DFT results

Bi6WO12 (R-3) | r2SCAN+rVV10 | formation energy from the elements: -1.59 eV atom⁻¹
AcSCl(331) slab (F-43m) | r2SCAN+rVV10 | surface energy σ: 0.61 J m⁻²